First-principles data

DFT (PBEsol) run on B2 RuSi, ε_[110] = +1.5%, uniaxial (remark: doubtful) finished: near-Fermi-level density of states (DOS, window half-width ≈ 0.2 eV) = 0.121 states/eV per atom
DFT (PBEsol) run on anti-rutile NTi₂ finished: near-Fermi-level density of states (DOS, window half-width ≈ 0.2 eV) = 0.466 states/eV per atom, direction-averaged Drude plasma frequency = 3.930 eV, ab-plane unscreened plasma frequency = 3.222 eV, intraband plasma energy for polarisation parallel to the c axis = 5.057 eV, ⟨ρλ⟩ (orientational average) = 12.54 10⁻¹⁶ Ω m², ab-plane ρ × λ = 19.04 10⁻¹⁶ Ω m²